DFT results

Formula	Space group	Functional	Result
Yb4Bi3	I-43d	r2SCAN+rVV10	occupied Bi 6p band centre relative to EF -2.24 eV
MnSr2GeSe5	#36	r2SCAN+rVV10	occupied Se 4p band centre relative to EF -2.59 eV
Sn3AgSe4	#65	r2SCAN+rVV10	occupied Se 4p band centre relative to EF -3.37 eV
Sc6SbAs5	C2/m	DFT (r2SCAN)	occupied As 4s band centre relative to EF -10.75 eV; 4p-projected electron count per As site in the occupied bands 4.1; occupied As 4p band centre relative to EF -2.68 eV
TlK2As	#57	r2SCAN+rVV10	occupied As 4s band centre relative to EF -9.13 eV; 4p-projected electron count per As site in the occupied bands 4.2; occupied As 4p band centre relative to EF -0.85 eV
AcSi7P10	#1	DFT (r2SCAN)	occupied P 3p band centre relative to EF -4.71 eV
Eu2SrSbI3	#123	r2SCAN+rVV10	occupied Sb 5p band centre relative to EF -1.90 eV; 5p-projected electron count per I site in the occupied bands 5.4; occupied I 5p band centre relative to EF -4.56 eV
La5SbTe5	#12	r2SCAN+rVV10	occupied Sb 5p band centre relative to EF -2.49 eV; 5s-projected electron count per Te site in the occupied bands 1.6; occupied Te 5s band centre relative to EF -11.63 eV; 5p-projected electron count per Te site in the occupied bands 4.5; occupied Te 5p band centre relative to EF -3.30 eV
famatinite (Cu3SbS4)	-	DFT (r2SCAN)	occupied S 3p band centre relative to EF -4.41 eV
SnCuSbTe3	#11	r2SCAN+rVV10	occupied Sb 5s band centre relative to EF -9.32 eV; 5p-projected electron count per Sb site in the occupied bands 2.8; 5s-projected electron count per Te site in the occupied bands 1.8; occupied Te 5s band centre relative to EF -11.59 eV; 5p-projected electron count per Te site in the occupied bands 4.3; occupied Te 5p band centre relative to EF -3.12 eV
BiLa4TeS2	#74	r2SCAN+rVV10	occupied Bi 6p band centre relative to EF -2.18 eV; 5s-projected electron count per Te site in the occupied bands 1.6; occupied Te 5s band centre relative to EF -11.96 eV; 5p-projected electron count per Te site in the occupied bands 4.4; occupied Te 5p band centre relative to EF -3.67 eV; 3p-projected electron count per S site in the occupied bands 4.5
Sn3AgTe4	#13	r2SCAN+rVV10	occupied Te 5s band centre relative to EF -11.41 eV; 5p-projected electron count per Te site in the occupied bands 4.3; occupied Te 5p band centre relative to EF -2.94 eV
La4GeSbSe2	P2/m	r2SCAN+rVV10	occupied Se 4p band centre relative to EF -4.03 eV
Cu3GeSe3S	Cm	DFT (r2SCAN)	occupied Se 4p band centre relative to EF -3.56 eV; 3p-projected electron count per S site in the occupied bands 4.7; occupied S 3p band centre relative to EF -4.16 eV
Rb2PuZrTe4	P2/m	r2SCAN+rVV10	occupied Zr 4d band centre relative to EF -2.83 eV; 5s-projected electron count per Te site in the occupied bands 1.7; occupied Te 5s band centre relative to EF -11.34 eV; 5p-projected electron count per Te site in the occupied bands 4.7; occupied Te 5p band centre relative to EF -2.98 eV
Ce2CsS4	#62	r2SCAN+rVV10	occupied S 3p band centre relative to EF -2.30 eV